1. hexagonal Cu$_3$Au$_3$Sn$_2$ (P$\bar{6}$m2, No. 187): optB86b-vdW DOS near E$_F$ (about ±0.2 eV) 0.267 states/eV per atom
2. α-MnTe (P63/mmc), -4.5% uniaxial strain along [0001], other dimensions held: DFT-LDA (remark: doubtful) DOS near E$_F$ (about ±0.2 eV) 0.456 states/eV per atom
3. cubic ScAg$_2$Cd (Fm$\bar{3}$m, No. 225): DFT (PBEsol) DOS near E$_F$ (about ±0.2 eV) 0.630 states/eV per atom, average Fermi velocity 5.160 10⁵ m/s
4. ScSe2TaTe2 (P3m1), uniaxially strained by +2% along [11-20]: rev-vdW-DF2 (remark: doubtful: the k-mesh, or the interpolation on it, may be too coarse) DOS near E$_F$ (about ±0.2 eV) 0.630 states/eV per atom
5. rhombohedral BiRuO$_3$ (R3c, No. 161): WC DOS near E$_F$ (about ±0.2 eV) 0.638 states/eV per atom
6. orthorhombic WTiSi$_2$ (Pmc2$_1$, No. 26): DFT (PBE) DOS near E$_F$ (about ±0.2 eV) 0.698 states/eV per atom
7. cubic Sn (Pm$\bar{3}$m, No. 221): PW91 (remark: doubtful) DOS near E$_F$ (about ±0.2 eV) 0.601 states/eV per atom
8. trigonal AgCu$_2$Au (P3m1, No. 156), biaxially strained by -1.2% in the (10$\bar{1}$0) plane: DFT-LDA DOS near E$_F$ (about ±0.2 eV) 0.282 states/eV per atom, average Fermi velocity 11.66 10⁵ m/s
9. tetragonal MnFeAl$_2$ (P4/mmm, No. 123), -1.5% strain along [100], no Poisson relaxation: optB86b-vdW DOS near E$_F$ (about ±0.2 eV) 0.799 states/eV per atom, average Fermi velocity 2.702 10⁵ m/s, spin polarisation near the Fermi level -55.38 %, maximum spin magnetic moment on a single atom 2.093 Bohr magnetons
10. tetragonal ScZr$_2$C$_3$ (I4/mmm, No. 139), biaxially strained by +1.5% in the (110) plane: DFT (PBE) DOS near E$_F$ (about ±0.2 eV) 0.330 states/eV per atom
11. monoclinic Hf$_2$ZrTiN$_4$ (Cm, No. 8), biaxially strained by -1.5% in the (010) plane: DFT (PBE) DOS near E$_F$ (about ±0.2 eV) 0.370 states/eV per atom, E$_{strain}$ 8.401 meV/atom, mean in-plane stress σ$_∥$ (positive = tensile) -8.109 GPa
12. SnSiNSb (P3m1), at 4 GPa: rev-vdW-DF2 DOS near E$_F$ (about ±0.2 eV) 0.173 states/eV per atom, average Fermi velocity 5.397 10⁵ m/s